Sc3Ga5O12 (Pc) was studied in r²SCAN, where its effective hole mass mh* along the direction of largest mass equals 10.38 m_0, its vertical energy spacing from the valence band edge to the next band below equals 0.07 eV, its closest approach in energy of the next band to the lowest conduction band in the vicinity of the CBM equals 1.13 eV, its minimum energy spacing between the highest and second-highest valence bands near the band edge equals 0.00 eV, its abs(Ec↑ − Ec↓) equals 0.00 eV and its energy separation between the VBM and the opposite-spin valence band edge equals 0.00 eV.

černýite (CCdTS) was studied in r²SCAN, where its effective hole mass mh* along the direction of largest mass equals 1.01 m_0, its vertical energy spacing from the valence band edge to the next band below equals 0.02 eV, its closest approach in energy of the next band to the lowest conduction band in the vicinity of the CBM equals 1.90 eV, its minimum energy spacing between the highest and second-highest valence bands near the band edge equals 0.00 eV and its heavier-carrier mean m* equals 0.90 m_0.

Within r2SCAN+rVV10, wurtzite InAs (P63mc) is found to have an effective hole mass mh* along the direction of largest mass of 0.84 m_0, a vertical energy spacing from the valence band edge to the next band below of 0.00 eV, a closest approach in energy of the next band to the lowest conduction band in the vicinity of the CBM of 0.76 eV, a minimum energy spacing between the highest and second-highest valence bands near the band edge of 0.00 eV, a heavier-carrier mean m* of 0.64 m_0 and a contrast between electron and hole directions of 1.3. Experiment gives InAs (zincblende, F-43m) a hole mass of 0.41 m_e (300 K).

YCr2Ga (Fm-3m) was studied in r2SCAN+rVV10, where its effective hole mass mh* along the direction of largest mass equals 0.78 m_0, its vertical energy spacing from the valence band edge to the next band below equals 0.00 eV, its closest approach in energy of the next band to the lowest conduction band in the vicinity of the CBM equals 0.54 eV and its minimum energy spacing between the highest and second-highest valence bands near the band edge equals 0.00 eV.

defect chalcopyrite HgGa2S4 (I-4) was studied in r²SCAN, where its effective hole mass mh* along the direction of largest mass equals 1.38 m_0, its vertical energy spacing from the valence band edge to the next band below equals 0.00 eV, its minimum same-k energy spacing from the lowest conduction band to the next near the conduction band minimum equals 1.89 eV, its minimum energy spacing between the highest and second-highest valence bands near the band edge equals 0.00 eV, its abs(Ec↑ − Ec↓) equals 0.00 eV and its energy separation between the VBM and the opposite-spin valence band edge equals 0.00 eV.

Within r2SCAN+rVV10, Sr2OBr2 (Ibam) is found to have an effective hole mass mh* along the direction of largest mass of 49.75 m_0, a vertical energy spacing from the valence band edge to the next band below of 0.23 eV, a closest approach in energy of the next band to the lowest conduction band in the vicinity of the CBM of 1.32 eV, a minimum energy spacing between the highest and second-highest valence bands near the band edge of 0.07 eV, an abs(Ec↑ − Ec↓) of 0.00 eV and an energy separation between the VBM and the opposite-spin valence band edge of 0.00 eV.

InAsO4 (indium(III) arsenate) (Cmcm) was studied in PBE, where its effective hole mass mh* along the direction of largest mass equals 4.96 m_0, its density of states effective mass of holes mdh equals 2.35 m_0, its vertical energy spacing from the valence band edge to the next band below equals 0.48 eV and its minimum energy spacing between the highest and second-highest valence bands near the band edge equals 0.23 eV.

GaAsO4 (gallium orthoarsenate) (I-4) was studied in r²SCAN, where its effective hole mass mh* along the direction of largest mass equals 7.67 m_0, its vertical energy spacing from the valence band edge to the next band below equals 0.25 eV, its minimum same-k energy spacing from the lowest conduction band to the next near the conduction band minimum equals 4.36 eV and its minimum energy spacing between the highest and second-highest valence bands near the band edge equals 0.00 eV.

LiCa4Sb2N (I-4m2) was studied in r²SCAN, where its effective hole mass mh* along the direction of largest mass equals 0.34 m_0, its vertical energy spacing from the valence band edge to the next band below equals 0.00 eV, its closest approach in energy of the next band to the lowest conduction band in the vicinity of the CBM equals 0.30 eV, its minimum energy spacing between the highest and second-highest valence bands near the band edge equals 0.00 eV, its abs(Ec↑ − Ec↓) equals 0.00 eV and its energy separation between the VBM and the opposite-spin valence band edge equals 0.00 eV.

Within r2SCAN+rVV10, K2PdBr6 (R-3) is found to have an effective hole mass mh* along the direction of largest mass of 1.71 m_0, a vertical energy spacing from the valence band edge to the next band below of 0.00 eV, a maximum electron or hole effective mass over all directions of 1.71 m_0 and a maximum DOS mass md* of the two carrier types of 4.79 m_0.

Within r2SCAN+rVV10, SiSe2 (silicon diselenide) (Pna21) is found to have an effective hole mass mh* along the direction of largest mass of 2.67 m_0, a vertical energy spacing from the valence band edge to the next band below of 0.15 eV, a closest approach in energy of the next band to the lowest conduction band in the vicinity of the CBM of 0.00 eV and a minimum energy spacing between the highest and second-highest valence bands near the band edge of 0.09 eV.

Within r²SCAN, BiAsO4 (bismuth(III) arsenate) (I41/a) is found to have an effective hole mass mh* along the direction of largest mass of 1.49 m_0, a vertical energy spacing from the valence band edge to the next band below of 0.52 eV, a closest approach in energy of the next band to the lowest conduction band in the vicinity of the CBM of 1.01 eV, a minimum energy spacing between the highest and second-highest valence bands near the band edge of 0.26 eV, an abs(Ec↑ − Ec↓) of 0.00 eV and an energy separation between the VBM and the opposite-spin valence band edge of 0.00 eV.

LaHgI5 (Pm) was studied in r2SCAN+rVV10 (remark: or more), where its effective hole mass mh* along the direction of largest mass equals 50 m_0.

Within r2SCAN+rVV10, BaSe2 (barium diselenide) (C2/c) is found to have an effective hole mass mh* along the direction of largest mass of 7.93 m_0, a vertical energy spacing from the valence band edge to the next band below of 0.23 eV, a closest approach in energy of the next band to the lowest conduction band in the vicinity of the CBM of 0.16 eV, a minimum energy spacing between the highest and second-highest valence bands near the band edge of 0.18 eV, an abs(Ec↑ − Ec↓) of 0.00 eV and an energy separation between the VBM and the opposite-spin valence band edge of 0.00 eV.

Within r²SCAN, TlCuHfSe3 (Cmcm) (remark: or more) is found to have an effective hole mass mh* along the direction of largest mass of 50 m_0.

NaAgO (Cmme) was studied in r²SCAN, where its effective hole mass mh* along the direction of largest mass equals 2.993 m_0 and its minimum vertical separation between the two highest valence bands near the VBM equals 0.93 eV.